First-principles data

compound	space group	case	method	remark	result	expt.
CuAu-ordered InGaP2	P-4m2	-	DFT (PBEsol)	-	lowest zone-center optical phonon frequency (negative if imaginary) 79.12 cm-1	-
PbSnPSb	R3m	-	PBE+D3(BJ)	-	lowest zone-center optical phonon frequency (negative if imaginary) 29.66 cm-1	-
AlAgCoTi	P4mm, #99	-2.4% equibiaxial strain in (001)	DFT (PBEsol)	-	lowest zone-center optical phonon frequency (negative if imaginary) 100.0 cm-1	-
CuAgN	P-6m2, #187	-	SevenNet-l3i5 (machine-learned potential)	-	lowest zone-center optical phonon frequency (negative if imaginary) -96.45 cm-1	-
Al6P2AsSb3	Pmm2	-	DFT (PBEsol)	-	lowest zone-center optical phonon frequency (negative if imaginary) 49.05 cm-1	-
magnesium tin nitride	P3m1, #156	-	PET-OMat-S+D3(BJ) (machine-learned potential)	-	lowest zone-center optical phonon frequency (negative if imaginary) 127.6 cm-1	-
defect chalcopyrite cadmium gallium sulfide	I-4, #82	-	DFT (PBEsol)	-	lowest zone-center optical phonon frequency (negative if imaginary) 81.34 cm-1; relative permittivity εr (electronic contribution, averaged over directions) 6.099; orientationally averaged refractive index in the long-wavelength limit 2.470; refractive index difference ne − no -0.001	electronic permittivity 6.2 (along c, 300 K), refractive index 2.3 (single crystal, at 500 nm, in the basal plane)
platinum ditelluride	-	2D sheet, biaxial in-plane strain ε = +4%	revPBE	-	lowest zone-center optical phonon frequency (negative if imaginary) 116.5 cm-1	-
cubic diamond (carbon)	-	+2.4% equibiaxial strain in (001)	DFT (PBEsol)	-	lowest zone-center optical phonon frequency (negative if imaginary) 1249 cm-1	-
cadmium(II) chloride	R-3m, #166	under +3% shear between [0001] and [1-100]	DFT-LDA	-	lowest zone-center optical phonon frequency (negative if imaginary) 141.8 cm-1	-
IrMn3	P6_3/mmc, #194	-	r2SCAN meta-GGA	-	lowest zone-center optical phonon frequency (negative if imaginary) -75.47 cm-1	-
Mo2Ti2Ge3Si5	Amm2, #38	-	MACE-MPA-0 (machine-learned potential)	-	lowest zone-center optical phonon frequency (negative if imaginary) 95.41 cm-1	-
ScInN2	P3m1, #156	using the InGaN2 cell parameters	PET-OMAD-S (machine-learned potential)	-	lowest zone-center optical phonon frequency (negative if imaginary) 85.93 cm-1	-
TaBSn2	P3m1, #156	-	DFT (PBEsol)	-	lowest zone-center optical phonon frequency (negative if imaginary) 71.08 cm-1	-
MoNiSi	F-43m	-	PET-OMat-S (machine-learned potential)	-	lowest zone-center optical phonon frequency (negative if imaginary) 222.4 cm-1	-
AlGaSc2N4	P3m1, #156	at p = 3 GPa	PET-OMat-S (machine-learned potential)	-	lowest zone-center optical phonon frequency (negative if imaginary) 98.53 cm-1	-
gamma-InSe	R3m	+3% uniaxial strain along [0001]	optB88-vdW	-	lowest zone-center optical phonon frequency (negative if imaginary) 39.89 cm-1	-
MoSSe	P-6m2, #187	uniaxial [1-100] strain of -2.4%	GFN1-xTB (tight binding)	doubtful: it relaxed to a cell whose proportions differ from the given one's by over 8%	lowest zone-center optical phonon frequency (negative if imaginary) 18.96 cm-1	-
LiNaClBr	R3m	+3% biaxial strain in the (0001) plane	DFT (PBEsol)	-	lowest zone-center optical phonon frequency (negative if imaginary) 83.31 cm-1; relative permittivity εr (electronic contribution, averaged over directions) 2.960	-
ZrTaSi2	R-3m	-	PET-MAD-S 1.6 (machine-learned potential)	-	lowest zone-center optical phonon frequency (negative if imaginary) 145.7 cm-1	-
Pb2SSe	Pmm2	-	PET-MAD-S 1.6 (machine-learned potential)	-	lowest zone-center optical phonon frequency (negative if imaginary) -40.04 cm-1	-
TlAgZrMg	F-43m, #216	-	DFT (PBE)	-	lowest zone-center optical phonon frequency (negative if imaginary) 85.61 cm-1	-
Pb2HfTiO6	Pmm2	-	DFT (PBEsol)	-	lowest zone-center optical phonon frequency (negative if imaginary) -35.01 cm-1	-
Zr2TiHfO8	I-42m, #121	+1.5% equibiaxial strain in (110)	DFT (PBE)	-	lowest zone-center optical phonon frequency (negative if imaginary) 77.03 cm-1; relative permittivity εr (electronic contribution, averaged over directions) 5.558; orientationally averaged refractive index in the long-wavelength limit 2.357	-